Simulation summary

crystal, symmetry, functional, remark, energy of formation [eV/atom]
Ba2LuO6Ta, Fm-3m, BEEF-vdW, -, -3.28
B4ScV, P6/mmm, DFT (r2SCAN), -, -0.88
AlInSe2, C2/c, SG4, -, -0.61
half-Heusler AsIrZr, F-43m, DFT-PBEsol, -, -0.92
CuIrTi, I4mm, hybrid DFT (HSE06), doubtful: it includes the strain energy of another functional's geometry, -0.61
Re2S2Se4W, Cm, DFT (r2SCAN), doubtful: it includes the strain energy of another functional's geometry, -0.45
CN2OS2, P2_12_12_1, r2SCAN+D3(BJ), doubtful, 0.14
Au2KPSe4, I222, DFT (r2SCAN), -, -0.43
HfPdAgGa, F-43m, DFT-PBEsol, -, -0.43
BaCaO6Pt2, Amm2, hybrid DFT (HSE06), -, -1.50
InP2Ti4Zn, P-6m2, MACE-MPA-0 (machine-learned potential), -, -0.63
Al4AsSb3, R-3m, SOGGA, -, -0.01
C3HfNb2Ta3, P3m1, MS2, doubtful: it includes the strain energy of another functional's geometry, -0.57
Ca3Fe2O5, Immm, r2SCAN-L, doubtful: it includes the strain energy of another functional's geometry, -2.36
Al4N3P, Pm, DFT-PBEsol, -, -1.06
AsBi2InO16Ta4, P1, MACE-MPA-0 (machine-learned potential), -, -2.41
Cl6CsSb, R-3, DFT (LDA), -, -1.32
Ga3Li3PdPt2Zr3, Imm2, BLYP, -, -0.76
InZn2, C2/m, vdW-DF-cx, -, 0.10
GeS8Si3, I-42m, HSE06+D3(BJ), -, -0.73
AgRh2Zr, P4/mmm, DFT (r2SCAN), -, -0.54
At3Y, Cmcm, HSE06+D3(BJ), -, -1.66
Na2Ga2TeSe3, C2, DFT (r2SCAN), -, -0.94
Ga3TeSe2, Cm, PET-OMAD-S+D3(BJ) (machine-learned potential), -, -0.42